Task: estimate the N12-SX result for the (112̄0) face of In₄HgP₄S (No. 160) (6.2-Å-thick slab).
Answer: IP 5.62 eV

Task: estimate the DD-RSH-CAM result for a neutral missing nitrogen atom (v_{N}) (site 2 of 8) in Al₄InSc₃N₈ (No. 6) (48-atom host supercell).
Answer: calculated largest energy gap near the Fermi level 1.441 eV, calculated electronic gap between occupied and empty levels 1.421 eV, net spin magnetization integrated over the cell 1 Bohr magnetons and largest on-site spin moment 0.092 Bohr magnetons

Q: What does PBEsol+D3 give for Bi₂Ba₅O₂ (No. 12)?
A: The CBM effective mass is 0.15 m_e.

Task: estimate the r²SCAN result for a tungsten substitutional on silver (W_{Ag}) in CdAg₂GeS₄ (No. 31) (site fraction 1/8).
Answer: a 7.825 Å, b-axis lattice constant 7.169 Å, c lattice constant 6.671 Å, doped-site bond distance d_avg, averaged over the 4 nearest neighbours 2.275 Å and relative change in volume per atom 1.627 %

Task: estimate the PBEsol result for the (010) face of Ge₃Se₂Te (No. 11) (10.1-Å-thick slab).
Answer: E_vac − E_CBM 4.39 eV

Task: estimate the WC result for In₅PdSc (No. 123).
Answer: DOS within ~0.4 eV of EF 0.418 states/eV per atom

Q: What does MACE-MPA-0 (machine-learned potential) give for GaAuCr₄C₂ (No. 187)?
A: The polycrystalline shear modulus in the Voigt-Reuss-Hill approximation is 71.87 GPa, the VRH-averaged elastic modulus E is 190.0 GPa, the C11 is 278.7 GPa, the C12 is 113.9 GPa, the C13 is 127.5 GPa and the C33 is 306.0 GPa.

Q: What does rev-vdW-DF2 give for In₂Zn₂S₅ (No. 160)?
A: The formation energy from the elements is -0.70 eV/atom.